DFT results

formula; symmetry; system; theory; remark; highest-frequency Γ mode without LO–TO splitting [1/cm]; experiment
tetragonal perovskite PbTiO3; -; +1.6% strain applied along the [110] axis; PBEsol; without LO-TO splitting; 628; unstrained PbTiO3 (tetragonal, P4mm): highest zone-centre phonon = 794 cm⁻¹ (single crystal, A1(LO3) mode, Raman)
B2NP; P3m1; -0.5% strain applied along the [1-100] axis; PBEsol; without LO-TO splitting; 971; -
InS; -; sheet, +1.5% biaxial strain in its plane; PBE; without LO-TO splitting; 270; -
PbCuPF; P4/mmm; -; PBEsol; without LO-TO splitting; 375; -
RhPt2; P-3m1; +1.5% biaxial strain in the (0001) plane; PBE; without LO-TO splitting; 197; -
ordered Ge0.5Si0.5O2; Cmmm; -1.2% strain applied along the [100] axis; r²SCAN; without LO-TO splitting; 919; -
VTiSi; F-43m; -; PBEsol; without LO-TO splitting; 324; -
CoCuSn2; Pnnm; -; WC; without LO-TO splitting; 272; -